Calculated properties

r²SCAN gives the complex formed by Hf on the Si site and the H interstitial in α-quartz silicon dioxide (q = -1) a Q_O (Bader, single atom at r = 2.8 Å from the defect centre) of -1.62 e, a Q_Si (Bader, single atom at r = 3.0 Å from the defect centre) of 3.21 e, a Q_O (Bader, single atom at r = 3.0 Å from the defect centre) of -1.62 e, a Q_O (Bader, single atom at r = 3.2 Å from the defect centre) of -1.62 e, a Q_Si (Bader, single atom at r = 3.5 Å from the defect centre) of 3.23 e and a Q_O (Bader, single atom at r = 3.5 Å from the defect centre) of -1.62 e.
r²SCAN on r²SCAN+rVV10 geometries predicts that an O atom (in Cl3MoO; bonded to Mo) of the adsorbed product of the step O-H* + MoOCl4 → O-MoOCl3* + HCl on hydroxylated monoclinic HfO2(-111), with 2.3 terminal OH and 2.3 bridging OH per nm² (coverage 0.76 per nm²) (remark: the product may have lower forms; less sure, as electrons probably drifted into a level that the hole pulls down) has a Bader atomic charge q(O) in the core-hole final state, hole charge counted of -0.48 e and an adsorbate's uptake of Bader electrons in response to core ionisation (overstates the charge transfer) of 0.41.
r²SCAN gives the Rh interstitial in alpha-aluminium oxide (q = -1) an average net Bader charge of 4 oxygen atoms at a distance of 2.8 Å from the defect centre of -1.67 e, a Q_O (Bader, single atom at r = 2.9 Å from the defect centre) of -1.62 e, an average net Bader charge of 4 oxygen atoms at a distance of 3.0 Å from the defect centre of -1.66 e, a Q_Al (Bader, single atom at r = 3.0 Å from the defect centre) of 2.51 e and a Q_O (Bader, single atom at r = 5.1 Å from the defect centre) of -1.66 e.
r²SCAN on r²SCAN+rVV10 geometries predicts that a surface O atom (bonded to Ga and In, and to Zn of the adsorbate; 1.1 Å below the adsorbate-free surface's top heavy atom; one of 2 alike) beside reacted ZnMe2 (split into CH3Zn (on O) and CH3 (on In)) on bare a-InGaZnO<sub>4</sub> surface (surface coverage 0.86 nm⁻²) (remark: one small patch, and a learned potential made the glass; other products may be lower) has a Bader atomic charge q(O) in the electronic ground state of -1.27 e and a Bader atomic charge q(O) in the core-hole final state, hole charge counted of -0.78 e.